First-principles data

## hexagonal ZnGdSi (P6₃/mmc)
r2SCAN results
maximum magnetic moment on an individual atom: 7.20 Bohr magnetons
magnetisation μ0M: 1.46 T
magnitude of the spin polarization at the Fermi level: 42 %
FM stabilisation energy against the most favourable competing order: 20 meV per magnetic atom

## tetragonal Be₂CaGeSi (P4/nmm)
PBE results
shear modulus: 60 GPa
Young's modulus E: 142 GPa

## InVO4 (Cmcm)
r2SCAN results
E_form: -2.28 eV atom⁻¹

## Sm2Zn7As7 (R3m)
r2SCAN results
remark: 4f moments left out
magnetization M: 0.00 Bohr magnetons per atom

## orthorhombic Fe₂LaH₇ (Pmma)
r2SCAN results
maximum magnetic moment on an individual atom: 2.04 Bohr magnetons
magnetisation μ0M: 0.05 T
magnitude of the spin polarization at the Fermi level: 19 %
FM stabilisation energy against the most favourable competing order: -68 meV per magnetic atom

## trigonal Au₂Sr₆N₃Cl (P3̄m1)
HSE06 results
calculated energy band gap: 1.29 eV

## monoclinic LuLiO₂ (P2₁/c)
HSE06 results
calculated energy band gap: 5.82 eV

## monoclinic Be₂NiB₃ (P2₁/m)
r2SCAN results
cell volume per atom: 7.4 Å^3/atom

## monoclinic Mn₆CoCa₃O₁₆ (Cm)
r2SCAN results
maximum magnetic moment on an individual atom: 2.55 Bohr magnetons
magnetisation μ0M: 0.00 T
FM stabilisation energy against the most favourable competing order: -19.1 meV per magnetic atom

## Li3Fe2MoO6 (C2/m)
r2SCAN results
E_form: -1.94 eV atom⁻¹

## tetragonal AlMgLiAs₂ (P4̄m2)
r2SCAN results
magnetization M: 0.00 Bohr magnetons per atom

## monoclinic ZnCoSe₂O₆ (P2₁)
r²SCAN+U results
maximum magnetic moment on an individual atom: 2.50 Bohr magnetons
magnetisation μ0M: 0.00 T
FM stabilisation energy against the most favourable competing order: -10 meV per magnetic atom

## orthorhombic Ni₃Rb₂As₄ (Fmmm)
r²SCAN+rVV10 results
cell volume per atom: 24.6 Å^3/atom

## triclinic Th₂BrCl₇ (P1)
r²SCAN+rVV10 results
calculated energy band gap: 3.96 eV

## PtI4 (Fdd2)
r²SCAN+rVV10 results
remark: the magnetic order is undecided
maximum magnetic moment on an individual atom: 0.10 Bohr magnetons
magnetisation μ0M: 0.03 T
magnitude of the spin polarization at the Fermi level: 28 %
FM stabilisation energy against the most favourable competing order: 2 meV per magnetic atom

## triclinic NiMgF₅ (P1̄), double counting: following, kelvin: 600
PBEsol+DMFT at 600 K results
proportion of states on the magnetic ions at the poorer edge of the DMFT band gap, defined as 0 if the gap is absent or set by a broad band: 90 %